At the transition-state theory on optB88-vdW//r2SCAN+rVV10 (no better than guessing on published processes) level, the initial uptake of Mo(C6H6)2 after the inhibitor (dimethylamino)trimethylsilane (100 Pa; a full layer wherever it stays) on bare TiN(100) versus amorphous SiO2 with 4.1 OH per nm² (precursor at 10 Pa) (remark: r2SCAN+rVV10 missed its lab check on sticking probabilities; first steps on ideal surfaces, not a film's selectivity; one patch of a glass that a learned potential made; the limits are for a further step that takes 1 s or no time; the slab has a lower form; this approach missed its lab check on selectivity; uptake on SiO2 is rough) shows a lower bound on log₁₀(r_TiN(100)/r_SiO<sub>2</sub>) at 250 °C of 22.6 and an upper limit of log10 of the uptake rate on TiN(100) over that on SiO<sub>2</sub> at 250 °C of 24.9.